{"compound": "InSc2Mg", "space_group": "P4/mmm, No. 123", "method": "r²SCAN", "a-axis lattice constant [Å]": 4.582, "unit-cell parameter c [Å]": 4.281, "mass density [g/cm³]": 4.232, "⟨dNN⟩ [Å]": 3.135}